DFT results

| crystal | symmetry | theory | largest lasting moment of a d shell in the paramagnet [μB] | largest instantaneous moment of a d shell [μB] | mass enhancement of the quasiparticles |
|---|---|---|---|---|---|
| SnPdTe3Se | P3m1 | PBEsol+DMFT | 0.019 | 0.869 | 1.010 |